DFT results

At the hybrid DFT (HSE06) level, BaLaNO (Pmc21) shows an a-axis lattice constant of 4.255 angstrom, a lattice constant b of 7.372 angstrom and a c of 6.049 angstrom.